DFT results

compound; system; method; remark; result
reaction Ni(CH2CHCH2)(Cp)* → Ni(Cp)* + CH2CHCH2* on Al/Ni-terminated NiAl(110) precovered with 10.7 H per nm²; surface cell area 0.94 nm²; harmonic transition-state theory on RPBE//rev-vdW-DF2; "DFT didn't follow the whole path; may be too fast, as any rise to the separated fragments isn't counted; the reactant is unbound in this method, so this means little"; "log10 of the forward rate constant in s⁻¹ (200 °C) 1.3; log10 of the forward rate constant in s⁻¹ (300 °C) 3.2; log10 of the forward rate constant in s⁻¹ (400 °C) 4.6"
the reaction Al(N(CH3)2)3Cl* → Al(N(CH3)2)3* + Cl* on Al/Cu-terminated θ-CuAl2(101); -; harmonic transition-state theory on RPBE//rev-vdW-DF2; the surface itself rearranges; "log10 of the forward rate constant in s⁻¹ (200 °C) 8.3; log10 of the forward rate constant in s⁻¹ (300 °C) 9.3; log10 of the forward rate constant in s⁻¹ (400 °C) 10.0"
reaction Ru(cymene)(tmm)* → Ru(cymene)* + tmm* on Ru(0001) precovered with 7.5 NH per nm²; 1.59 nm² cell, cymene: p-cymene, tmm: trimethylenemethane; harmonic transition-state theory on rev-vdW-DF2; "this method missed its lab check on clean surfaces' barriers; the layer has a lower arrangement that the search missed; the layer rearranges into a lower form than its reference; only an estimate, as no saddle converged; may be too fast, as any rise to the separated fragments isn't counted"; "log10 of the forward rate constant in s⁻¹ (200 °C) -16.0; log10 of the forward rate constant in s⁻¹ (300 °C) -11.2; log10 of the forward rate constant in s⁻¹ (400 °C) -7.9; log10 of the reaction probability per collision from the gas (300 °C, if the layer doesn't block it) -21.5"
reaction Al(CH3)2(Cp)* → Al(CH3)2* + (Cp)* on Al/Cu-terminated η2-CuAl(001) (axes b < c < a); -; harmonic transition-state theory on r²SCAN+rVV10//rev-vdW-DF2; the same calculation in rev-vdW-DF2 missed its lab check on barriers; "log10 of the forward rate constant in s⁻¹ (200 °C) 9.5; log10 of the forward rate constant in s⁻¹ (300 °C) 9.9; log10 of the forward rate constant in s⁻¹ (400 °C) 10.1; log10 of the backward rate constant in s⁻¹ (300 °C, per site at unit coverages) 7.9; log10 of the reaction probability per collision from the gas (300 °C) 0.0"
loss of one H atom from adsorbed HCOOH to the Mo(110) surface, leaving COOH* and H*, at an oxygen precoverage of 6.2 atoms per nm²; surface cell area 1.12 nm²; harmonic transition-state theory on rev-vdW-DF2; "this method missed its lab check on clean surfaces' barriers; the barrier may be too high, as the path starts above the reactants' lowest state; the layer rearranges into a higher form than its reference, and a lower one may exist"; "log10 of the forward rate constant in s⁻¹ (200 °C) 9.6; log10 of the forward rate constant in s⁻¹ (300 °C) 10.3; log10 of the forward rate constant in s⁻¹ (400 °C) 10.8"
elementary step HfI4* → HfI3* + I* at the Hf/N-terminated (100) surface of HfN; -; harmonic transition-state theory on optB88-vdW//rev-vdW-DF2; the same calculation in rev-vdW-DF2 missed its lab check on barriers; "log10 of the forward rate constant in s⁻¹ (200 °C) 5.7; log10 of the forward rate constant in s⁻¹ (300 °C) 7.0; log10 of the forward rate constant in s⁻¹ (400 °C) 7.9; log10 of the backward rate constant in s⁻¹ (300 °C, per site at unit coverages) 10.2; log10 of the reaction probability per collision from the gas (300 °C) 0.0"
reaction HfCpCl3* → HfCpCl2* + Cl* on Si-terminated HfSi(210) (axes b < c < a); -; harmonic transition-state theory on RPBE//rev-vdW-DF2; -; "log10 of the forward rate constant in s⁻¹ (200 °C) 7.2; log10 of the forward rate constant in s⁻¹ (300 °C) 8.2; log10 of the forward rate constant in s⁻¹ (400 °C) 8.8; log10 of the backward rate constant in s⁻¹ (300 °C, per site at unit coverages) 1.7; log10 of the reaction probability per collision from the gas (300 °C) -7.4"
MoOCl4(a) → MoCl4(a) + O(a) on Si-terminated t-MoSi2(112) predosed to a coverage of 5.6 I atoms/nm²; surface cell area 1.24 nm²; harmonic transition-state theory on r²SCAN+rVV10//rev-vdW-DF2; "the same calculation in rev-vdW-DF2 missed its lab check on clean surfaces' barriers; the surface itself rearranges; the layer rearranges into a higher form than its reference, and a lower one may exist; the barrier may be too high, as the path starts above the reactants' lowest state; the search may have missed a lower arrangement of the layer; may be too fast, as any rise to the separated fragments isn't counted"; "log10 of the forward rate constant in s⁻¹ (200 °C) -7.2; log10 of the forward rate constant in s⁻¹ (300 °C) -3.8; log10 of the forward rate constant in s⁻¹ (400 °C) -1.4"
Rh(acac)(CO)2* → Rh(acac)(CO)* + CO* on Rh(211) (H precoverage 11.2 nm⁻²); 1.78 nm² cell, acac: acetylacetonate; harmonic transition-state theory on RPBE//rev-vdW-DF2; may be too fast, as any rise to the separated fragments isn't counted; "log10 of the forward rate constant in s⁻¹ (200 °C) 11.8; log10 of the forward rate constant in s⁻¹ (300 °C) 12.0; log10 of the forward rate constant in s⁻¹ (400 °C) 12.1; log10 of the reaction probability per collision from the gas (300 °C, if the layer doesn't block it) -3.6"
reaction Co(EtCp)2* + H* → Co(EtCp)* + EtCpH* on Co(0001); EtCpH: 1-ethylcyclopentadiene; harmonic transition-state theory on rev-vdW-DF2; "this method missed its lab check on barriers; the path may rise further; an H atom lies under the surface at this top, so a lower path may exist; only an estimate, as no saddle converged"; "log10 of the forward rate constant in s⁻¹ (200 °C, per site at unit coverages) -0.7; log10 of the forward rate constant in s⁻¹ (300 °C, per site at unit coverages) 1.6; log10 of the forward rate constant in s⁻¹ (400 °C, per site at unit coverages) 3.2; log10 of the backward rate constant in s⁻¹ (300 °C, per site at unit coverages) -4.4"
reaction CH2C(O)CCHC* + O* → CHC(O)CCHC* + OH* on the Ir(100) surface; -; harmonic transition-state theory on r²SCAN+rVV10//rev-vdW-DF2; "the same calculation in rev-vdW-DF2 missed its lab check on barriers; a lower path, on which other bonds change too, may exist"; "log10 of the forward rate constant in s⁻¹ (200 °C, per site at unit coverages) 1.5; log10 of the forward rate constant in s⁻¹ (300 °C, per site at unit coverages) 3.6; log10 of the forward rate constant in s⁻¹ (400 °C, per site at unit coverages) 5.1; log10 of the backward rate constant in s⁻¹ (300 °C, per site at unit coverages) -0.8"
decomposition of Ti(CH3)Cl3* to Ti(CH3)Cl2* + Cl* over aluminum-terminated Al3Ti(110) with preadsorbed hydrogen (17.1 atoms/nm²); surface cell area 1.4 nm²; harmonic transition-state theory on RPBE//rev-vdW-DF2; "the search may have missed a lower arrangement of the layer; may be too fast, as any rise to the separated fragments isn't counted"; "log10 of the forward rate constant in s⁻¹ (200 °C) 9.6; log10 of the forward rate constant in s⁻¹ (300 °C) 10.0; log10 of the forward rate constant in s⁻¹ (400 °C) 10.4"
reaction Zr(cyclo[C(CH2)CHCHCHCH])(CH3O)(MeCp)(CH3)* → Zr(CH3O)(MeCp)(CH3)* + cyclo[C(CH2)CHCHCHCH]* on Al-terminated D023-ZrAl3(110); -; harmonic transition-state theory on RPBE//rev-vdW-DF2; the saddle is mainly another motion than the bond's breaking; "log10 of the forward rate constant in s⁻¹ (200 °C) -4.4; log10 of the forward rate constant in s⁻¹ (300 °C) -1.4; log10 of the forward rate constant in s⁻¹ (400 °C) 0.7; log10 of the backward rate constant in s⁻¹ (300 °C, per site at unit coverages) -5.6"
Cl dissociation step SiClN(C(CH3)(NCH(CH3)2))(CH(CH3)2)(ad) → SiN(C(CH3)(NCH(CH3)2))(CH(CH3)2)(ad) + Cl(ad) on the Co/Si-terminated CoSi2(110) slab; -; harmonic transition-state theory on rev-vdW-DF2; "this method missed its lab check on barriers; an earlier saddle may be higher; no saddle was found on the path"; "log10 of the forward rate constant in s⁻¹ (200 °C) 8.5; log10 of the forward rate constant in s⁻¹ (300 °C) 9.5; log10 of the forward rate constant in s⁻¹ (400 °C) 10.2; log10 of the backward rate constant in s⁻¹ (300 °C, per site at unit coverages) 4.2"
elementary step CH3CH* → CH2CH* + H* at the Al/Ru-terminated (110) surface of RuAl; -; harmonic transition-state theory on optB88-vdW//rev-vdW-DF2; the same calculation in rev-vdW-DF2 missed its lab check on barriers; "log10 of the forward rate constant in s⁻¹ (200 °C) 12.1; log10 of the forward rate constant in s⁻¹ (300 °C) 12.3; log10 of the forward rate constant in s⁻¹ (400 °C) 12.5; log10 of the backward rate constant in s⁻¹ (300 °C, per site at unit coverages) 8.5"
Al(CH3)3* fragmentation step giving Al(CH3)2* + CH3* on an Pt(111) slab; -; harmonic transition-state theory on rev-vdW-DF2; "this method missed its lab check on barriers; a bond is so stretched that an adsorbate may be little more than its pieces; a reactant or product has no intact minimum; further bonds break past the saddle"; "log10 of the forward rate constant in s⁻¹ (200 °C) 12.0; log10 of the forward rate constant in s⁻¹ (300 °C) 12.1; log10 of the forward rate constant in s⁻¹ (400 °C) 12.2"
reaction Sc(acac)3* → Sc(acac)2* + acac* on Al/Sc-terminated Al3Sc(111) precovered with 1.5 acac per nm²; 2.03 nm² cell, acac: acetylacetonate; harmonic transition-state theory on RPBE//rev-vdW-DF2; "the saddle has no imaginary mode on a rigid slab; DFT didn't follow the whole path; may be too fast, as any rise to the separated fragments isn't counted; the reactant is unbound in this method, so this means little"; "log10 of the forward rate constant in s⁻¹ (200 °C) 7.5; log10 of the forward rate constant in s⁻¹ (300 °C) 8.5; log10 of the forward rate constant in s⁻¹ (400 °C) 9.1"
WOF4(a) → WOF3(a) + F(a) on Si-terminated t-WSi2(112) predosed to a coverage of 5.6 I atoms/nm²; surface cell area 1.24 nm²; harmonic transition-state theory on rev-vdW-DF2; "this method missed its lab check on clean surfaces' barriers; the surface itself rearranges; the layer has a lower arrangement that the search missed; the layer rearranges into a higher form than its reference, and a lower one may exist; may include a further rebuilding of the surface; may be too fast, as any rise to the separated fragments isn't counted"; "log10 of the forward rate constant in s⁻¹ (200 °C) 0.7; log10 of the forward rate constant in s⁻¹ (300 °C) 2.7; log10 of the forward rate constant in s⁻¹ (400 °C) 4.1"
SiH2I2* → SiH2I* + I* on Ru/Si-terminated RuSi(110) (CsCl-type) with 5.1 I per nm² already adsorbed; surface cell area 0.97 nm²; harmonic transition-state theory on r²SCAN+rVV10//rev-vdW-DF2; "the same calculation in rev-vdW-DF2 missed its lab check on clean surfaces' barriers; the barrier may be too low, as DFT didn't follow the whole path"; "log10 of the forward rate constant in s⁻¹ (200 °C) 4.1; log10 of the forward rate constant in s⁻¹ (300 °C) 5.5; log10 of the forward rate constant in s⁻¹ (400 °C) 6.5; log10 of the backward rate constant in s⁻¹ (300 °C, per site at unit coverages) 2.5; log10 of the reaction probability per collision from the gas (300 °C, if the layer doesn't block it) -7.2"
cyclo[CH(SiI3)CHCHCHCH]* → (Cp)* + SiI3* step on an Si-terminated ZrSi2(021) slab in the c < a < b setting; -; harmonic transition-state theory on optB88-vdW//rev-vdW-DF2; the same calculation in rev-vdW-DF2 missed its lab check on barriers; "log10 of the forward rate constant in s⁻¹ (200 °C) 3.9; log10 of the forward rate constant in s⁻¹ (300 °C) 5.7; log10 of the forward rate constant in s⁻¹ (400 °C) 7.0; log10 of the backward rate constant in s⁻¹ (300 °C, per site at unit coverages) -0.9; log10 of the reaction probability per collision from the gas (300 °C) 0.0"
surface reaction CH3CHC_ads → CH2CHC_ads + H_ads on C54-type TiSi2(131) terminated by both Si and Ti atoms (axis convention a < b < c); -; harmonic transition-state theory on r²SCAN+rVV10//rev-vdW-DF2; the same calculation in rev-vdW-DF2 missed its lab check on barriers; "log10 of the forward rate constant in s⁻¹ (200 °C) 10.1; log10 of the forward rate constant in s⁻¹ (300 °C) 10.5; log10 of the forward rate constant in s⁻¹ (400 °C) 10.8; log10 of the backward rate constant in s⁻¹ (300 °C, per site at unit coverages) 10.8"
decomposition of SiCl2* to SiCl* + Cl* over silicon-terminated Mo3Si(110) with preadsorbed fluorine (14.8 atoms/nm²); surface cell area 1.35 nm²; harmonic transition-state theory on r²SCAN+rVV10//rev-vdW-DF2; "the same calculation in rev-vdW-DF2 missed its lab check on clean surfaces' barriers; the surface itself rearranges; the layer rearranges into a lower form than its reference; the layer has a lower arrangement that the search missed; the barrier may be too high, as the path starts above the reactants' lowest state; counts from the reactant's rearranged layer; the top may be too high, as its layer is in a higher form than the reactant's; may include a further rebuilding of the surface; only an estimate, as no saddle converged"; "log10 of the forward rate constant in s⁻¹ (200 °C) 0.1; log10 of the forward rate constant in s⁻¹ (300 °C) 2.1; log10 of the forward rate constant in s⁻¹ (400 °C) 3.5"
the reaction Ni(iPr-dad)2* → Ni(iPr-dad)* + iPr-dad* on Ni/Si-terminated NiSi(111) precovered with 2.6 Si per nm²; 1.54 nm² cell, iPr-dad: 1,4-diisopropyl-1,4-diazabutadiene; harmonic transition-state theory on r²SCAN+rVV10//rev-vdW-DF2; "the same calculation in rev-vdW-DF2 missed its lab check on clean surfaces' barriers; the saddle has no imaginary mode on a rigid slab; the surface itself rearranges; DFT didn't follow the whole path; may be too fast, as any rise to the separated fragments isn't counted"; "log10 of the forward rate constant in s⁻¹ (200 °C) 7.8; log10 of the forward rate constant in s⁻¹ (300 °C) 8.6; log10 of the forward rate constant in s⁻¹ (400 °C) 9.1; log10 of the reaction probability per collision from the gas (300 °C) 0.0"
the reaction Si3H8* → SiH3SiH2* + SiH3* on Si-terminated NiSi2(111) precovered with 1.7 PF3 per nm²; 1.15 nm² cell; harmonic transition-state theory on r²SCAN+rVV10//rev-vdW-DF2; "the same calculation in rev-vdW-DF2 missed its lab check on clean surfaces' barriers; only an estimate, as no saddle converged"; "log10 of the forward rate constant in s⁻¹ (200 °C) 3.4; log10 of the forward rate constant in s⁻¹ (300 °C) 4.9; log10 of the forward rate constant in s⁻¹ (400 °C) 5.9"
reaction TiF2* → TiF* + F* on Al-terminated γ-TiAl(110) precovered with 17.5 Al per nm²; surface cell area 1.37 nm²; harmonic transition-state theory on optB88-vdW//rev-vdW-DF2; the same calculation in rev-vdW-DF2 missed its lab check on clean surfaces' barriers; "log10 of the forward rate constant in s⁻¹ (200 °C) 7.2; log10 of the forward rate constant in s⁻¹ (300 °C) 8.2; log10 of the forward rate constant in s⁻¹ (400 °C) 9.0; log10 of the backward rate constant in s⁻¹ (300 °C, per site at unit coverages) 8.8"